Calculations on an adlayer of Cp on Si-terminated TiSi(210) (axes b < c < a) (0.97 nm² cell) with optB88-vdW//rev-vdW-DF2 (remark: not checked against measurements; the surface itself rearranges) yield a mean reaction energy per adsorbate for forming the adlayer from CH4(g) and H2(g), at 2.1 nm⁻² of 4.59 eV, a mean reaction energy per adsorbate for forming the adlayer from CH4(g) and H2(g), at 3.1 nm⁻² of 4.83 eV and a mean reaction energy per adsorbate for forming the adlayer from CH4(g) and H2(g), at 4.1 nm⁻² of 5.06 eV.

With r2SCAN+rVV10, we obtain for a freestanding (111)-oriented Hf0.5Zr0.5O2 thin film 8 cation layers thick, cut from the ferroelectric orthorhombic Pca2_1 phase (polar axis c, Hf and Zr in alternate planes, in-plane lattice relaxed, with areas as cut, bare) (remark: not checked against measurements) a lower principal in-plane strain from the bulk's lattice (positive if tensile) of -0.70 % and a higher principal in-plane strain from the bulk's lattice (positive if tensile) of -0.46 %.

With ωB97X-D3(BJ), we obtain for gaseous AlF2I⁻ (doublet, anion of: difluoroiodoaluminium) a central atom–ligand distance d(Al–F) of 1.699 angstrom, an Al-I internuclear distance of 2.615 angstrom, a F–Al–F angle of 110 deg and a fluorine–aluminum–iodine angle of 107 deg.

With PBEsol, we obtain for wurtzite Al0.75Sc0.25N with Mg on 2.08% of the cation sites and Hf on 2.08% of the cation sites (stress-free, one quasi-random Al34Sc12HfMgN48 cell) a basal-plane static dielectric constant at fixed strain of 9.72 and a static dielectric constant parallel to c at constant strain, ε∥^S of 13.09.

Calculations on an O atom (bonded to 1 In, 1 Ga and 2 Zn; 2.69 Å from the defect) at an O vacancy (charge +2; the missing O was bonded to 1 In, 1 Ga and 1 Zn; nearest metals Ga at 1.8 Å, Zn at 1.8 Å, In at 2.2 Å, Zn at 2.8 Å and Zn at 3.3 Å) in amorphous InGaZnO4 with a low mass density of 5.53 g cm⁻³ with HSE06 on r2SCAN geometries (remark: such values missed their lab check; a learned potential made the glass) yield a ¹⁷O quadrupolar coupling constant C_Q of -3.23 MHz.

With B3LYP-D4/C-PCM, we obtain for the first transition state in the aqueous cleavage of the Si-O bond of Si(OSi(OH)3)F2-OSi(OH)3 (a cluster model of SiO2) by HF (3 further explicit waters, etchant at 1 mol/L, associative path; at this point: Si-F forms and H transfer) a d(Si–O) for the bond to the leaving group of 1.617 angstrom, an imaginary-mode frequency νi (magnitude) of 246 cm-1, a d(Si–F) of the forming bond of 2.262 angstrom and an angle between the incoming and leaving groups at the reaction center of 82 deg.

Calculations on the reaction La(py)* + pyridine(g) → La(py)2* (py = pyridine) at a top La atom (originally bonded to 9 F) on (0001) LaF3 surface (1.33 nm² cell) with ωB97M-V//r2SCAN+rVV10 (remark: not checked against measurements; a state may be metastable) yield a reaction energy of the ligand's uptake of 0.02 eV.

Calculations on an O atom (bonded to 1 In and 2 Ga at 1.81 to 2.12 Å) in amorphous In-Ga oxide (In:Ga = 1:2) (defect-free, quenched sample 1) with HSE06 on r2SCAN geometries (remark: such values missed their lab check; a learned potential made the glass) yield a ¹⁷O quadrupolar coupling constant C_Q of 5.75 MHz.

With r2SCAN+rVV10, we obtain for pentakis(dimethylamido)tantalum adsorbed on a full inhibitor layer of (dimethylamino)trimethylsilane (bound by SiMe3(NMe2) + H* → SiC3H9* + C2H7N; 2.8 per nm²) on amorphous SiO2 film surface with an areal OH density of 4.1/nm² (1.45 nm² cell) (remark: not checked against measurements; one patch of a glass that a learned potential made; the slab has a lower form) a molecular adsorption energy (negative if bound) of -0.66 eV.

With transition-state theory on rev-vdW-DF2//r2SCAN+rVV10, we obtain for 1-hexyne adsorbed on bare W(110) (1.13 nm² cell, gas at 10 Pa) (remark: this method missed its lab check on desorption) a log10(equilibrium coverage) of the molecularly adsorbed species at 250 °C, as a fraction of sites and with reactions neglected of 0.0.

With PBEsol + Boltzmann transport with a constant mean free path, we obtain for hexagonal Zr2Ni12P7 (P-6) (r2SCAN structure) (remark: the same calculation in r2SCAN missed its lab check; the mean Hall coefficient's sign depends on the scattering that is assumed; so anisotropic that a polycrystal's value can lie far from the mean) an ordinary Hall effect (OHE) coefficient in a weak a-axis magnetic field at 295 K (negative for electrons) of 5.08 ×10⁻¹⁰ m³/C, an ordinary part of the weak-field Hall coefficient at 295 K for H//c (RH < 0 if electron-like) of -5.96 ×10⁻¹⁰ m³/C and an ordinary ⟨RH⟩ (295 K, B → 0, orientation average) of 1.40 ×10⁻¹⁰ m³/C.

With ωB97M-V//ωB97X-D3(BJ), we obtain for gaseous WOF (name: fluorooxotungsten) (remark: a ground state's spin is unsure) an energy change on structural relaxation of the anion after vertical electron attachment of -0.06 eV.

Calculations on cubic Au (Fm-3m) with r2SCAN yield a cell parameter a of 4.127 angstrom. In the lab, it shows a = 4.07 Å (cubic).

With r2SCAN+rVV10, we obtain for PH3 on an amorphous Al2O3 film surface with [OH] = 7.2 nm⁻² (coverage 0.90 per nm², intact) (remark: not checked against measurements; one small patch, and a learned potential made the glass; the surface is metastable, as it has a lower form) an energy of adsorption, negative when adsorption is favorable of -0.50 eV.

Calculations on gaseous Ga(guan)3 (guan: N,N'-diisopropyl-2-dimethylamidoguanidinato) with PBE0-D3(BJ) yield a magnitude of the dipole moment of 0.37 D, a highest occupied molecular orbital (HOMO) energy of -5.37 eV, a calculated E_gap (HOMO-LUMO) of 5.13 eV, a zero point energy of 2290.2 kJ mol⁻¹, a standard entropy S° at 298 K of 1079 J/(mol K) and a strongest infrared absorption peak, harmonic wavenumber of 1583 cm-1.

Calculations on gaseous PdCp⁺ (triplet, cation of: (cyclopentadienyl)palladium) with B2GP-PLYP-D3(BJ)//ωB97X-D3(BJ) (remark: the singlet is spin-contaminated, so the true gap is probably about twice this) yield an electronic energy difference (singlet minus triplet) of 0.18 eV.

Calculations on the P-4m2 phase of Si3Ge with indium substituted for 2.08% of its silicon atoms (7.5×10²⁰ dopants per cm³) (ordered alloy, periodic array of neutral dopants, site beside 2 Si and 2 Ge, at the undoped r2SCAN lattice, site symmetry mm2, no spin-orbit coupling) with LAK on r2SCAN geometries (remark: the same calculation in HSE06 missed its lab check; another form is close in energy, and other methods may prefer it) yield a rigid-band m*_opt of the dopant-free host at matched hole concentration of 0.359 m_0 and an unscreened ħω_p (undoped host, rigid bands, same hole concentration) of 1.70 eV.

With r2SCAN, we obtain for an O atom (bonded to 2 In and 2 Zn; 2.74 Å from the defect) at an O vacancy (charge +2; the missing O was bonded to 2 In and 1 Zn; nearest metals In at 2.2 Å, Zn at 2.4 Å, In at 2.4 Å, In at 3.1 Å and Zn at 3.2 Å) in amorphous 2:1:1 indium-gallium-zinc oxide (remark: such values missed their lab check; a learned potential made the glass) a ¹⁷O quadrupolar coupling constant C_Q of -3.04 MHz and an asymmetry ηQ of the quadrupole coupling tensor of 0.72.

With ωB97M-V//ωB97X-D3(BJ), we obtain for the gas-phase dissociation Te(OH)(OiPr) → Te(OH) + OiPr (remark: not checked against measurements) a bond dissociation energy D_0 of 2.40 eV.

With r2SCAN-D4//ωB97X-D3(BJ), we obtain for the gas-phase dissociation MoMeF5 → MoMeF4 + F (remark: not checked against measurements) a bond dissociation energy D_0 of 3.64 eV.

With RPBE//rev-vdW-DF2, we obtain for CO2* on O-precovered Ru(0001), 5.9 O nm⁻² (1.02 nm² cell) (remark: the same calculation in rev-vdW-DF2 missed its lab check on clean surfaces; it binds differently on the clean surface) an E_ads − E_ads(clean surface), positive if weaker of -0.20 eV.

Calculations on a surface Si atom (bonded to H and 2 Si, and to C of the adsorbate; 1.4 Å below the adsorbate-free surface's top heavy atom) beside reacted hexafluoroacetylacetone (enol) (inserted into a surface Si-Si bond) on Si(100)(2×1) with 0.5 ML OH and 0.5 ML H paired on each dimer, with OH confined to one side of the row (coverage 0.85 per nm²) with r2SCAN ΔSCF on r2SCAN+rVV10 geometries (remark: its lab check passed, but had no case like this; other products may be lower) yield a binding energy Eb of the silicon 2p3/2 level with respect to the vacuum level of the surface without adsorbates (calibrated to one measured line) of 104.28 eV, a binding energy offset of the silicon 2p3/2 photoemission peak from the substrate's own peak of 0.71 eV, a Si 2p3/2 core-level shift excluding final-state screening, relative to the same line of the substrate of 0.27 eV and a final-state term of ΔEB(Si 2p3/2) relative to the substrate peak of 0.44 eV.

With r2SCAN, we obtain for S substituting for Ti at the coincidence interface of C54 TiSi2(001) with Ti-terminated TiN(111) (one solute atom per 1.38 nm², matched at 7:19 surface cells, rotated by 4.2°, TiN strained by -3.1% and -3.6%, with a the shortest axis and c the longest) (remark: this method missed its lab check; an idealized interface, with no sites tried inside the TiN; may not be fully relaxed; the host has moments that may be an artifact; the interface was relaxed in a higher electronic state; the conductor would break within itself first) a Rice-Wang embrittlement energy per solute atom, signed negative for embrittlers and positive for cohesion enhancers, solute ending up on the TiSi2 fracture surface of -2.21 eV and a change in work of separation per unit area, solute on the TiSi2 fracture surface of -0.26 J/m^2.

Calculations on the aqueous Si(NH2)3-NHSi(CH3)3 + F⁻ reaction (Si–N cleavage, SiCN cluster model) (3 further explicit waters, etchant at 1 mol/L, associative path) with ωB97M-V/C-PCM//B3LYP-D4 (remark: this method missed its lab check; the change with temperature is unreliable; ωB97M-V's Si-N barriers are far below those from measured etch rates) yield a log10 of the pseudo-first-order Eyring rate constant per bond in s⁻¹ at 80 °C and 1 mol/L etchant of -3.2.

Calculations on v_O-v_O in orthorhombic HfO2 (Pca2_1) (charge +1, spin 1/2, on the O site with 3 Hf at a mean 2.10 Å and the O site with 4 Hf at a mean 2.18 Å, about C1 symmetry, nucleus: Hf with 6 O at 2.10 to 2.21 Å, with the most spin) with HSE06 (remark: the electron may be partly the host's own) yield a local spin population from Voronoi analysis of 0.214 electrons, a spin-up minus spin-down s occupation in the atom's PAW sphere of 0.005 electrons, a p-orbital spin population in the atom's PAW sphere of 0.007 electrons and a d contribution to the site's PAW-sphere spin magnetisation of 0.065 electrons.

Calculations on Mo(CH2CHCHCH2)3* dissociation into Mo(CH2CHCHCH2)2* and CH2CHCHCH2* on Mo(110) with harmonic transition-state theory on optB88-vdW//rev-vdW-DF2 (remark: the same calculation in rev-vdW-DF2 missed its lab check on barriers; the barrier may be far too high, as the path may not begin at the reactant's lowest pose; no saddle, as the path falls straight to the products) yield a log10(kf/s⁻¹) at 200 °C of 2.7, a log10(kf/s⁻¹) at 300 °C of 4.3, a log10(kf/s⁻¹) at 400 °C of 5.4, a base-10 logarithm of the per-site reverse rate constant in s⁻¹ at 300 °C and unit coverages of -3.8 and a reactive sticking coefficient at 300 °C (log10) of 0.0.

With r2SCAN-D4/SMD//B3LYP-D4 with no outer waters, we obtain for the aqueous equilibrium [Cu(H2O)4]⁺ + C2H2N3⁻ ⇌ [Cu(C2H3N3)(OH)] + 3 H2O (ligand, in any protonation state: 1,2,4-triazole) (remark: the same calculation in ωB97M-V/SMD missed its lab check; the method's mean absolute error on like measurements is 8.8 log units) a log K for binding at 25 °C of 15.9.

With ωB97M-V//ωB97X-D3(BJ), we obtain for the gas-phase ligand exchange GeCl4 + SiH2I2 → GeCl3I + SiH2ClI a κ_Eckart (highest TS, 100 °C) of 1, a κ_Eckart (highest TS, 200 °C) of 1, a κ_Eckart (highest TS, 300 °C) of 1 and a κ_Eckart (highest TS, 400 °C) of 1.

Calculations on the gas-phase ligand-exchange reaction NbF5 + SiH2Cl2 → NbHF4 + SiHCl2F with ωB97X-D3(BJ) yield a molar reaction entropy ΔrS at T = 298 K and p = 1 bar of 14.1 J/(mol K) and a change in zero-point energy on reaction of 0.2 kJ mol⁻¹.

With r2SCAN, we obtain for the Σ43 (335)[1-10] symmetric tilt grain boundary in rock-salt MgO (remark: not checked against measurements) a grain boundary energy per unit area of 2.504 J/m^2 and a ΔV/A of 0.58 angstrom.

Calculations on gaseous GaMeCl (name: chloro(methyl)gallium) with ωB97M-V//ωB97X-D3(BJ) yield a weight of Ga-centered 4s orbitals in the relaxed anion's excess-electron orbital of 33 %, a weight of Ga-centered 4p orbitals in the relaxed anion's excess-electron orbital of 26 %, a weight of C-centered 2p orbitals in the relaxed anion's excess-electron orbital of 21 %, a weight of Cl-centered 3p orbitals in the relaxed anion's excess-electron orbital of 8 %, a proportion of the added electron's orbital lying outside the occupied shells of the free atoms at the optimized anion geometry of 6 % and a r_rms of the extra electron's orbital in the relaxed anion of 2.1 angstrom.

Calculations on the Al vacancy on Al-terminated D513 Cu2Al3(0001) (top atoms shifted to the lowest form found in the cut's own cell) with r2SCAN (remark: not checked against measurements; this form of the face wouldn't be stable in equilibrium) yield a ν_HTST of 88 THz and a magnitude of the imaginary frequency at the transition state of 1.9 THz.